formula	space group	case	theory	remark	result
BaCu₂HfS₄	I222	-1.2% uniaxial strain parallel to [100]	PBEsol	without LO-TO splitting	highest phonon wavenumber at q = 0 (without LO–TO splitting) 372 cm⁻¹
InAlTe₃	Cmc2₁	-	rVV10	doubtful: the gap is so narrow that the bands may be inverted	electron band mass 0.09 m_0